Simulation summary

1. Fe$_4$Ni$_3$Si (space group Immm, no. 71): r2SCAN E$_f$ -0.16 eV per atom
2. KPuH2Br8 (space group P-1): r2SCAN+rVV10 electron effective mass m$_n$* (density of states) 22 m₀, N$_C$ (300 K) 2.6e+21 per cm³, gap to the next-higher conduction band in the same spin channel 0.12 eV, hole effective mass 4.6 m₀, DOS effective mass m*$_{DOS}$ (holes) 7.4 m₀, valence-band effective DOS at 300 K 5e+20 per cm³
3. ZrVSi (space group I4/mmm, no. 139): r2SCAN electric field gradient V$_{zz}$ at Zr -3.37 ×10²¹ V/m², EFG asymmetry (Zr) 0.00, magnitude of the Zr quadrupole coupling constant 14.3 MHz, highest Zr NQR frequency 4.30 MHz, electric field gradient V$_{zz}$ at V 0.87 ×10²¹ V/m², EFG asymmetry (V) 0.79
4. Sc$_4$AuC$_2$S (space group P-6m2, no. 187): r2SCAN ħω_p (intraband, unscreened) 2.44 eV, lowest unscreened intraband plasma energy over electric-field directions 1.00 eV, lowest bulk plasmon energy 10.03 eV, α$_s$ (opaque sample) 58 %, visible light transmission (VLT) through a 10 nm film 22 %, width of the hyperbolic region 0.00 eV
5. CsAc(SeO$_3$)$_2$ (space group C2/c, no. 15): r2SCAN nearest-neighbour bond length d(Se–O) 1.69 Å, nearest-neighbour bond length d(Ac–O) 2.56 Å, nearest-neighbour bond length d(Cs–O) 3.02 Å
6. Cr$_{12}$Al$_{17}$ (space group I-43m, no. 217): r2SCAN Bader volume averaged over Cr sites 16.1 Å3, Bader volume averaged over Al sites 13.9 Å3
7. Cs2TiI4F2 (space group C2/m, no. 12): r2SCAN+rVV10 energy offset between the first and second valence bands 0.17 eV
8. Ba$_2$Mg$_3$AgGe$_4$ (space group P-4m2, no. 115): r2SCAN maximum ρλ over the transport axes 51.8 ×10⁻¹⁶ Ω m²
9. ZrPdCuZn (space group F-43m, no. 216): r2SCAN real dielectric function ε$_1$(633 nm) 0.28, imaginary part of the dielectric constant at a wavelength of 633 nm 8.3
10. YZrIr$_2$Ga$_4$ (space group Amm2, no. 38): r2SCAN NN Ga–Ga separation 2.54 Å, nearest-neighbour bond length d(Ir–Ga) 2.56 Å, nearest-neighbour bond length d(Zr–Ir) 2.84 Å, nearest-neighbour bond length d(Y–Ir) 2.85 Å
11. Zr$_4$SiSb$_7$ (space group Pm, no. 6): r2SCAN Bader volume averaged over Zr sites 15.5 Å3, Bader volume averaged over Si sites 20.7 Å3, Bader volume averaged over Sb sites 28.1 Å3
12. Sr$_3$Ni$_3$Zn (space group Cmcm, no. 63): r2SCAN small-sphere absorption in water over the 400–700 nm range 21 μm²/μm³, small-sphere absorption in water over the 700–1350 nm range 7.1 μm²/μm³
13. ZnSiP (space group C2/m, no. 12): r2SCAN DOS(E$_F$) 0.009 per eV per atom
14. PdCu$_2$Ga$_3$ (space group Pmc2$_1$, no. 26): r2SCAN ω$_p$ 5.60 eV, r.m.s. Fermi speed 8.63 ×10⁵ m/s, figure of merit ρ$_{0λ}$ 14.6 ×10⁻¹⁶ Ω m², lowest free-carrier plasma energy 4.41 eV, plasma frequency along the direction where it is highest 6.92 eV, ρ × λ (best axis) 11.1 ×10⁻¹⁶ Ω m²
15. Ni$_2$Ge$_3$ (space group Pnma, no. 62): r2SCAN CIE 1976 lightness 79, CIELAB red-green coordinate a* 1, CIELAB b* 0.00, C*$_{ab}$ 1
16. MoO$_2$(TeO$_3$) (space group Cc, no. 9): r2SCAN Bader volume averaged over Mo sites 8.9 Å3, Bader volume averaged over Te sites 16.8 Å3, Bader volume averaged over O sites 15.0 Å3
17. C$_4$H$_{10}$N$_{12}$O$_2$ (space group Cc, no. 9): r2SCAN+rVV10 mean Bader charge on carbon atoms 1.16 e, mean Bader charge on hydrogen atoms 0.47 e, mean Bader charge on oxygen atoms -0.51 e, mean Bader charge on nitrogen atoms -0.69 e
18. Ba2Au3Sn4Ge (space group P-4m2): r2SCAN maximum ρλ over the transport axes 50.2 ×10⁻¹⁶ Ω m²
19. BaSrCrSnO$_6$ (space group F-43m, no. 216): r2SCAN+U energy above the hull (EAH) 86 meV per atom, mass density 6.45 g cm⁻³, ΔE$_f$ with SOC -2.533 eV per atom
20. La$_2$PdGa$_2$ (space group C2/m, no. 12): r2SCAN real dielectric function ε$_1$(633 nm) 0.00, imaginary part of the dielectric constant at a wavelength of 633 nm 24
21. Cs$_5$AgO$_2$Se (space group P4/mmm, no. 123): r2SCAN with spin–orbit coupling r²SCAN bandgap including SOC 1.54 eV
22. AgGaP$_2$Se$_6$ (space group Pbca, no. 61): r2SCAN+rVV10 Se 4p orbital occupancy per atom 4.4, band center ε_4p − E$_{VBM}$ of occupied Se states -2.76 eV
23. Zr6Rh5Zn (space group Immm): r2SCAN ω$_p$ 3.30 eV, r.m.s. Fermi speed 3.39 ×10⁵ m/s, figure of merit ρ$_{0λ}$ 16.3 ×10⁻¹⁶ Ω m², lowest free-carrier plasma energy 2.71 eV, plasma frequency along the direction where it is highest 3.65 eV, ρ × λ (best axis) 13.2 ×10⁻¹⁶ Ω m²
24. ScIrPtZn (space group Pmmm, no. 47): r2SCAN ε$_2$ at 0.5 eV excluding the intraband (Drude) term 19, ε$_2$ at 0.75 eV excluding the intraband (Drude) term 20, ε$_2$ at 1 eV excluding the intraband (Drude) term 33, ε$_2$ at 1.25 eV excluding the intraband (Drude) term 49, ε$_2$ at 1.5 eV excluding the intraband (Drude) term 42, ε$_2$ at 2 eV excluding the intraband (Drude) term 26